{"compound": "low-density a-InGaZnO4 model with ρ = 4.75 g·cm⁻³", "system": "In atom (bonded to 5 O at 2.10 to 2.15 Å), sample 7, generated by quenching, no defect introduced", "method": "HSE06 on r2SCAN geometries", "remark": "such values missed their lab check, which had only other elements; a learned potential made the glass", "quadrupole coupling constant C_Q of ¹¹⁵In [MHz]": 288}